Computed values

Crystal	Symmetry	System	Method	Result
triclinic Fe13 Ge2(011)	P-1, triclinic	-	PBEsol	surface formation energy 2.48 J/m^2
monoclinic Al22 Mg7 O40	Cm, monoclinic	-	diffusion Monte Carlo on cohesion (with LDA's fixed nodes)	DMC cohesive energy 6.13 eV atom⁻¹
trigonal Ca2 Cl2 S1	P-3m1, trigonal	-	diffusion Monte Carlo on cohesion (with LDA's fixed nodes, against r2SCAN)	change in cohesive energy on going from DFT to diffusion QMC -0.07 eV atom⁻¹
orthorhombic Cr1 Cu1 Se4 Zr1(010)	Imma, orthorhombic	-	r²SCAN	surface formation energy 0.69 J/m^2
LiGe2N3	Cmc21	-	r²SCAN	volume per atom 11.1 Å3/atom
tetragonal P2 Pd2 Sr1	P4/mmm, tetragonal	-	r²SCAN	D_calc 6.72 g/cm³; E_coh per atom 4.24 eV atom⁻¹; DOS(EF) 0.331 per eV per atom
AgAl(SO4)2	C2/m	-	HSE06	calculated smallest valence-to-conduction band separation at the same k-point 5.79 eV
NiMnSc2O6	P21/c	(010) surface	r2SCAN+U	surface formation energy 1.73 J/m^2